Calculated properties

crystal & symmetry & system & theory & remark & only stable charge state [e] \\
\hline
wurtzite GaN & P63mc & interstitial Be & HSE06 & shallow levels aren't counted & 2 \\